| Compound | System | Method | Remark | Gibbs adsorption energy within the harmonic approximation at 200 °C and 10 Pa [eV] | Gibbs adsorption energy within the harmonic approximation at 300 °C and 10 Pa [eV] | Gibbs adsorption energy within the harmonic approximation at 400 °C and 10 Pa [eV] |
|---|---|---|---|---|---|---|
| SiH2(CH3)2 adsorbed on Mo(110) | - | RPBE//rev-vdW-DF2 | the same calculation in rev-vdW-DF2 missed its lab check on binding energies; some starts fell apart, so it may be short-lived | 0.04 | 0.29 | 0.55 |
| SiCl3N(CH3)2 adsorbed on Sc/Si-terminated ScSi(010) (axes c < a < b) | - | r2SCAN+rVV10//rev-vdW-DF2 | the same calculation in rev-vdW-DF2 missed its lab check on binding energies; some starts fell apart, so it may be short-lived | 0.30 | 0.56 | 0.82 |
| Al(C2H5)2F adsorbed on Al/Ir-terminated IrAl(110) | - | r2SCAN+rVV10//rev-vdW-DF2 | the same calculation in rev-vdW-DF2 missed its lab check on binding energies | -1.11 | -0.80 | -0.49 |
| cod adsorbed on Ir(211) | cod: 1,5-cyclooctadiene | optB88-vdW//rev-vdW-DF2 | the same calculation in rev-vdW-DF2 missed its lab check on binding energies | -1.73 | -1.43 | -1.14 |
| surface-bound AlHF2 on aluminum-terminated Al3Ta(110) | - | rev-vdW-DF2 | this method missed its lab check on binding energies | -0.78 | -0.51 | -0.25 |
| Al(CH2CHCH2)(CH3)2 adsorbed on Al/Ni-terminated NiAl(110) | - | r2SCAN+rVV10//rev-vdW-DF2 | the same calculation in rev-vdW-DF2 missed its lab check on binding energies | -0.20 | 0.09 | 0.38 |
| Ru(CO)4 on CsCl-type RuSi(110) terminated by both Ru and Si | - | optB88-vdW//rev-vdW-DF2 | the same calculation in rev-vdW-DF2 missed its lab check on binding energies | -1.83 | -1.54 | -1.26 |
| CH2CHCCH adsorbed on Ru(10-15) | - | r2SCAN+rVV10//rev-vdW-DF2 | the same calculation in rev-vdW-DF2 missed its lab check on binding energies | -3.19 | -2.89 | -2.59 |
| SiH3OCH(CH2N(CH3)2)(CH3) adsorbed on Si-terminated NiSi2(111) | - | optB88-vdW//rev-vdW-DF2 | the same calculation in rev-vdW-DF2 missed its lab check on binding energies; some starts fell apart, so it may be short-lived | 0.40 | 0.68 | 0.96 |
| WF3 adsorbed on Si-terminated t-WSi2(112) | - | RPBE//rev-vdW-DF2 | the same calculation in rev-vdW-DF2 missed its lab check on binding energies; some starts fell apart, so it may be short-lived | -1.41 | -1.12 | -0.83 |
| CO2/Ni(111) | - | optB88-vdW//rev-vdW-DF2 | the same calculation in rev-vdW-DF2 missed its lab check on binding energies | 0.73 | 0.92 | 1.10 |
| SiBr3Cl adsorbed on Si-terminated Mo3Si(110) | - | rev-vdW-DF2 | this method missed its lab check on binding energies | 0.67 | 0.93 | 1.18 |
| RhCl(PF3)2/Rh(211) | - | rev-vdW-DF2 | this method missed its lab check on binding energies; a bond is so stretched that an adsorbate may be little more than its pieces; some starts fell apart, so it may be short-lived | -2.86 | -2.59 | -2.31 |
| SiF3CH3 adspecies on the Si-terminated (011) surface of PtSi (cell axes b < a < c) | - | optB88-vdW//rev-vdW-DF2 | the same calculation in rev-vdW-DF2 missed its lab check on binding energies | 0.74 | 0.97 | 1.18 |
| Si3H8 adsorbed on Si-terminated ZrSi2(021) (axes c < a < b) | - | rev-vdW-DF2 | this method missed its lab check on binding energies; a pose with a barely broken bond is lower; some starts fell apart, so it may be short-lived | 0.55 | 0.82 | 1.10 |
| HF adsorbed on Si-terminated C49-TiSi2(021) (axes a < c < b) | - | rev-vdW-DF2 | this method missed its lab check on binding energies | 0.70 | 0.89 | 1.08 |
| C2H4 adsorbed on Pt(111) | - | optB88-vdW//rev-vdW-DF2 | the same calculation in rev-vdW-DF2 missed its lab check on binding energies | -0.20 | 0.06 | 0.31 |
| SiH2I2 adsorbed on Si-terminated t-MoSi2(112) | - | r2SCAN+rVV10//rev-vdW-DF2 | the same calculation in rev-vdW-DF2 missed its lab check on binding energies | 0.64 | 0.89 | 1.15 |
| surface-bound SiH3N(CH3)2 on silicon-terminated TaSi2(10-12) | - | r2SCAN+rVV10//rev-vdW-DF2 | the same calculation in rev-vdW-DF2 missed its lab check on binding energies; some starts fell apart, so it may be short-lived | -0.36 | -0.06 | 0.24 |
| AlCl2F adsorbed on Al-terminated γ-TiAl(110) | - | RPBE//rev-vdW-DF2 | the same calculation in rev-vdW-DF2 missed its lab check on binding energies | -0.08 | 0.18 | 0.44 |
| PH3 on Al/Rh-terminated RhAl(110) | - | r2SCAN+rVV10//rev-vdW-DF2 | the same calculation in rev-vdW-DF2 missed its lab check on binding energies | -0.65 | -0.42 | -0.20 |
| AlBr2Cl adsorbed on Al/Sc-terminated Al3Sc(111) | - | RPBE//rev-vdW-DF2 | the same calculation in rev-vdW-DF2 missed its lab check on binding energies | 0.23 | 0.48 | 0.73 |
| SiH4 on Ni/Si-terminated NiSi(111) | - | optB88-vdW//rev-vdW-DF2 | the same calculation in rev-vdW-DF2 missed its lab check on binding energies | 0.63 | 0.81 | 0.99 |
| atomic Zn adsorbed on Cu(111) | - | r2SCAN+rVV10//rev-vdW-DF2 | the same calculation in rev-vdW-DF2 missed its lab check on binding energies | -0.58 | -0.38 | -0.19 |
| HMe-amd adsorbed on Al-terminated RuAl(100) | HMe-amd: N,N'-dimethylacetamidine | optB88-vdW//rev-vdW-DF2 | the same calculation in rev-vdW-DF2 missed its lab check on binding energies | -0.54 | -0.22 | 0.10 |
| cyclo[CH2CH2CH2CH2CHCH] adsorbate on the Si-terminated (110) surface of Mo5Si3 | - | rev-vdW-DF2 | this method missed its lab check on binding energies | -0.07 | 0.21 | 0.48 |
| Al(N(CH3)2)(CH3)2 adsorbed on Al-terminated Al3Ti(110) | - | rev-vdW-DF2 | this method missed its lab check on binding energies; some starts fell apart, so it may be short-lived | -0.15 | 0.16 | 0.46 |